- CuSc2TeO6 (P-1): r²SCAN+rVV10 net spin moment 0.0 μB/atom
- Nd₂Tb₄O₁₀ (C2/m): r2SCAN ρ 7.93 g cm⁻³, decomposition energy (negative if stable) 49 meV atom⁻¹